First-principles data

m-HfO2(-111) fluorinated to 18.3 F atoms/nm², one impact of a neutral 25 eV Br atom, incident along the normal, on a line that passes 1.14 Å from F 1.0 Å above the top and 1.30 Å from Hf 0.5 Å below the top, slab at 0 K by r2SCAN molecular dynamics (remark: not checked against measurements; one trajectory, not a mean) → reflected Br kinetic energy 1.57 eV, E_out/Ein for reflected Br 6.3 %, exit angle of the scattered Br from the surface normal 8 °, lab-frame scattering angle of reflected Br w.r.t. its incident direction 172 °